Computed values

Pt substituting for Cu (next to 6 Ag and 6 Cu) in Ag2Cu7 (R-3) (1 in 28) was studied in DFT (PBEsol), where its substitution energy E$_{sub}$ equals -0.24 eV.
Zn substituting for In (Zn$_\text{In}$) in In1 La1 Ni1 (P31m, trigonal) (1/9 substitution) was studied in DFT (PBEsol), where its substitution energy E$_{sub}$ equals 0.47 eV.
Hg substituting for Au (site 2 of 3) in Au3Cu (C2/m) (1 in 24) was studied in HSE06 hybrid DFT (remark: doubtful: it includes the strain energy of another functional's geometry), where its substitution energy E$_{sub}$ equals 0.18 eV.
Within HSE06 hybrid DFT, Fe substituting for Ti in ZrTiTe4 (P2/m) (1 in 4) (remark: doubtful: it includes the strain energy of another functional's geometry) is found to have a substitution energy E$_{sub}$ of 2.41 eV.
Within HSE06 hybrid DFT, Nb substituting for Ta (Nb$_\text{Ta}$) (site 1 of 2) in C5 Mo1 Ta2 Zr2 (Cm, monoclinic) (1/6 substitution) is found to have a substitution energy E$_{sub}$ of 0.14 eV.
Pt substituting for Ni in Mg2NiO4 (Imma) (1 in 4) was studied in HSE06 hybrid DFT (remark: doubtful: it includes the strain energy of another functional's geometry), where its substitution energy E$_{sub}$ equals 0.12 eV.
Se substituting for O (Se$_\text{O}$) (4-fold site) in perovskite YGaO$_{3}$ (1/24 substitution) was studied in HSE06 hybrid DFT, where its substitution energy E$_{sub}$ equals 5.95 eV.
Cd substituting for Ta (Cd$_\text{Ta}$) in Mo1 N1 Ta1 (P4/nmm, tetragonal) (1/8 substitution) was studied in r2SCAN-L (remark: doubtful: it includes the strain energy of another functional's geometry), where its substitution energy E$_{sub}$ equals 3.35 eV.
Within DFT-LDA, Si substituting for C (Si$_\text{C}$) (next to 3 Nb and 3 V) in C3 Nb4 Ta1 V1 (P3m1, trigonal) (1/12 substitution) (remark: doubtful: it includes the strain energy of another functional's geometry) is found to have a substitution energy E$_{sub}$ of 2.53 eV.
Within DFT (PBEsol), Mo substituting for Ta (Mo$_\text{Ta}$) (site 2 of 2) in Nb1 P2 Ta1 (C2, monoclinic) (1/9 substitution) is found to have a substitution energy E$_{sub}$ of 0.55 eV.
Co substituting for Ni (Co$_\text{Ni}$) in Ga2 Mn1 Ni1 Rh4 (P4/mmm, tetragonal) (1/4 substitution) was studied in DFT (PBEsol), where its substitution energy E$_{sub}$ equals 0.23 eV.
Within rVV10, Ge substituting for Se (Ge$_\text{Se}$) in 1T-VSe$_{2}$ (1/18 substitution) is found to have a substitution energy E$_{sub}$ of 1.53 eV.
Within PET-OMat-S (machine-learned potential), Zn substituting for Pd (Zn$_\text{Pd}$) (site 4 of 4) in In1 Nb2 Pd9 (P4/mmm, tetragonal) (1/18 substitution) is found to have a substitution energy E$_{sub}$ of 0.78 eV.
Within HSE06 hybrid DFT, Nb substituting for Ta (Nb$_\text{Ta}$) (next to 5 As, 3 P and 3 Ta) in As4 Mo1 P4 Ta3 (Cm, monoclinic) (1/9 substitution) is found to have a substitution energy E$_{sub}$ of -0.14 eV.
P substituting for Ge (P$_\text{Ge}$) in Ge1 Si6 Sn1 (Pmm2, orthorhombic) (1/4 substitution) was studied in DFT-LDA (remark: doubtful: it includes the strain energy of another functional's geometry), where its substitution energy E$_{sub}$ equals 0.11 eV.
Co substituting for Fe (Co$_\text{Fe}$) in Fe1 Nb3 Zr2 (R$\bar{3}$m, rhombohedral) (1/4 substitution) was studied in r2SCAN meta-GGA, where its substitution energy E$_{sub}$ equals -0.38 eV.
Within DFT (PBEsol), Te substituting for P (Te$_\text{P}$) (9-fold site) in Ir1 P1 Ti1 (P31m, trigonal) (1/9 substitution) is found to have a substitution energy E$_{sub}$ of 2.90 eV.
Au substituting for Zn (Au$_\text{Zn}$) (site 3 of 6) in Se1 Te5 Zn6 (Cm, monoclinic) (1/18 substitution) was studied in PET-MAD-S 1.6+D3(BJ) (machine-learned potential), where its substitution energy E$_{sub}$ equals 1.74 eV.
P substituting for Se (P$_\text{Se}$) in Cd8 Se1 Te7 (P3m1, trigonal) (1/4 substitution) was studied in HSE06 hybrid DFT (remark: doubtful: it includes the strain energy of another functional's geometry), where its substitution energy E$_{sub}$ equals 2.53 eV.
Within HSE06 hybrid DFT, B substituting for C (site 2 of 3) in Zr7C3N4 (Cm) (1 in 9) is found to have a substitution energy E$_{sub}$ of 1.06 eV.
Within MACE-MPA-0 (machine-learned potential), B substituting for N (B$_\text{N}$) in hexagonal Co$_{3}$N (1/6 substitution) is found to have a substitution energy E$_{sub}$ of -0.23 eV.
W substituting for In (W$_\text{In}$) in CuAu-ordered CuInS$_{2}$ (1/8 substitution) was studied in r2SCAN+D3(BJ)-ATM (remark: doubtful: it includes the strain energy of another functional's geometry), where its substitution energy E$_{sub}$ equals 2.52 eV.
Nb substituting for W (Nb$_\text{W}$) in P2 W1 (C2/m, monoclinic) (1/12 substitution) was studied in HSE06 hybrid DFT, where its substitution energy E$_{sub}$ equals -0.99 eV.
Within rVV10, S substituting for Se (S$_\text{Se}$) (site 2 of 6) in Bi3 In1 Se6 (P2$_{1}$/m, monoclinic) (1/24 substitution) (remark: doubtful: it includes the strain energy of another functional's geometry) is found to have a substitution energy E$_{sub}$ of -0.17 eV.